PBEsol run on ZrTiTa2Si2 (Amm2, orthorhombic) (remark: doubtful: it includes the strain energy of another functional's geometry) finished: formation energy = -0.29 eV per atom
PET-OMat-S (machine-learned potential) run on ZrTa5C6 (P-3m1, trigonal) finished: shear modulus (Hill average) = 183.3 GPa, Young's modulus (Hill average) = 454.7 GPa, elastic constant C11 = 526.8 GPa, elastic constant C12 = 162.2 GPa, elastic constant C13 = 191.0 GPa, elastic constant C33 = 487.2 GPa
r2SCAN+D3(BJ)-ATM run on Al2NP (R3m, rhombohedral) finished: elastic constant C44 = 57.65 GPa
MACE-MPA-0 (machine-learned potential) run on Ti3Pt3GeSi2 (P-6, hexagonal) (remark: without LO-TO splitting) finished: highest zone-center phonon frequency = 377 cm⁻¹
PBE run on TiNb3Cu6Al2 (P-3m1, trigonal) finished: density of states within about 0.4 eV of the Fermi level = 0.732 states/eV per atom
r²SCAN run on yttrium antimonide (YSb) (F-43m, cubic) finished: bulk modulus = 40 GPa [lab value: YSb (Fm-3m): bulk modulus 58 GPa]
PET-OMat-S (machine-learned potential) run on Sn2SSe (P4/mmm, tetragonal) finished: volume = 26.4 Å³ per atom
r2SCAN+D3(BJ) run on HfTiS4 (P-3m1, trigonal), +1% equibiaxial strain in (0001) finished: energy relative to the unstrained cell = 2.028 meV/atom, mean in-plane stress, positive in tension = 1.748 GPa